| compound | symmetry | functional | result |
|---|---|---|---|
| W3NbTa2 | Cmmm | r²SCAN | lattice parameter a 4.573 Å; length of lattice vector b 13.67 Å; cell parameter along the c axis 6.446 Å |
| CuGeAsS | R3m | GGA-PBEsol | wavenumber of the lowest-lying optical phonon at the Brillouin zone centre (negative if imaginary) 61.70 cm^-1 |